Computed values

According to r2SCAN+U, Ca$_3$Co$_2$O$_5$ in Amm2, No. 38 has a maximum local moment m$_{max}$ of 2.43 Bohr magnetons, a saturation magnetic polarisation J$_s$ of 0.00 T and a lowest energy among non-FM spin configurations, referenced to FM of -19 meV per magnetic atom.
At the rev-vdW-DF2 level, Br$_2$CuF$_{12}$Nb$_2$ in P$\bar{1}$, No. 2 (remark: the magnetic order is undecided) shows a maximum local moment m$_{max}$ of 0.66 Bohr magnetons, a saturation magnetic polarisation J$_s$ of 0.03 T and a lowest energy among non-FM spin configurations, referenced to FM of 0.0 meV per magnetic atom.
According to r2SCAN+U, BaSrTiF6 in P21/c (remark: the magnetic order is undecided) has a maximum local moment m$_{max}$ of 1.35 Bohr magnetons, a saturation magnetic polarisation J$_s$ of 0.17 T and a lowest energy among non-FM spin configurations, referenced to FM of 0.0 meV per magnetic atom.
At the r2SCAN+U level, Ir$_2$MnO$_5$ in Cc, No. 9 shows a maximum local moment m$_{max}$ of 3.59 Bohr magnetons, a saturation magnetic polarisation J$_s$ of 0.45 T, an absolute spin polarisation at the Fermi level of 17 % and a lowest energy among non-FM spin configurations, referenced to FM of 5 meV per magnetic atom.
At the r2SCAN+rVV10 level, HfNiSe$_4$ in P2/m, No. 10 (remark: the magnetic order is undecided) shows a maximum local moment m$_{max}$ of 0.23 Bohr magnetons, a saturation magnetic polarisation J$_s$ of 0.02 T, an absolute spin polarisation at the Fermi level of 42 % and a lowest energy among non-FM spin configurations, referenced to FM of 3.4 meV per magnetic atom.
According to DFT (r2SCAN), In$_5$SrV$_3$ in Ibca, No. 73 has a maximum local moment m$_{max}$ of 1.79 Bohr magnetons, a saturation magnetic polarisation J$_s$ of 0.01 T and an absolute spin polarisation at the Fermi level of 0.00 %.
At the DFT (r2SCAN) level, Zr8MnRu3O2 in R-3m shows a maximum local moment m$_{max}$ of 3.21 Bohr magnetons, a saturation magnetic polarisation J$_s$ of 0.00 T, an absolute spin polarisation at the Fermi level of 0.00 % and a lowest energy among non-FM spin configurations, referenced to FM of -51 meV per magnetic atom.
At the DFT (r2SCAN) level, Cr$_4$LiMg$_2$ScSi$_4$ in Pm, No. 6 shows a maximum local moment m$_{max}$ of 3.27 Bohr magnetons, a saturation magnetic polarisation J$_s$ of 0.86 T, an absolute spin polarisation at the Fermi level of 11 % and a lowest energy among non-FM spin configurations, referenced to FM of 5 meV per magnetic atom.